- a Ga dangling bond (backed by three As) near the interface of Al2O3 on In0.5Ga0.5As(110), 1.2 Å into the In0.5Ga0.5As from interface 1, the upper (110) face of In0.5Ga0.5As against Al2O3, total charge 0, reaction: Ga-H → bare Ga + H on a nearby anion: RPBE + transition-state theory with a kT/h prefactor (remark: one path at one site in one model; not checked against measurements) log10 of the zero-point-corrected forward rate per second (at 125 °C) -13.7, log10 of the zero-point-corrected forward rate per second (at 400 °C) -2.6, log10 of the zero-point-corrected reverse rate per second (at 125 °C) 6.0, log10 of the zero-point-corrected reverse rate per second (at 400 °C) 9.0
- gallium dangling bond back-bonded to three nitrogen atoms near the interface of SiO2 on polar GaN faces, 0.7 Å into the GaN from interface 1, the Ga face, (0001), of GaN against SiO2, total charge 0, reaction: among the atoms of Ga-H + NH3, a step that breaks Ga-H and N-H and forms Ga-N and H-H: r2SCAN+rVV10 + transition-state theory with a kT/h prefactor (remark: one path at one site in one model; a more direct path may be much lower; not checked against measurements) log10 of the zero-point-corrected forward rate per second (at 125 °C) -5.4, log10 of the zero-point-corrected forward rate per second (at 400 °C) 2.3, log10 of the zero-point-corrected reverse rate per second (at 125 °C) 8.3, log10 of the zero-point-corrected reverse rate per second (at 400 °C) 10.4
- regular O atom near the interface of SiO2 on Si0.5Ge0.5(001) strained to Si, 0.5 Å into the amorphous SiO2 from interface 2, total charge +1, reaction: H in a bond of the channel → H on the interface's O: HSE06 + transition-state theory with a kT/h prefactor (remark: one path at one site in one model; more than one step, with one saddle converged; not checked against measurements) log10 of the zero-point-corrected forward rate per second (at 125 °C) -3.7, log10 of the zero-point-corrected forward rate per second (at 400 °C) 3.3, log10 of the zero-point-corrected reverse rate per second (at 125 °C) 0.5, log10 of the zero-point-corrected reverse rate per second (at 400 °C) 5.8
- a regular Si-O bond near the interface of SiO2 on Si0.75Ge0.25(001) strained to Si, 0.8 Å into the amorphous SiO2 from interface 1, total charge 0, reaction: Si-O + NH3 → Si-NH2 + H-O: RPBE + transition-state theory with a kT/h prefactor (remark: one path at one site in one model; may include a change elsewhere in the stack; not checked against measurements) log10 of the zero-point-corrected forward rate per second (at 125 °C) -13.5, log10 of the zero-point-corrected forward rate per second (at 400 °C) -2.5, log10 of the zero-point-corrected reverse rate per second (at 125 °C) 10.1, log10 of the zero-point-corrected reverse rate per second (at 400 °C) 11.5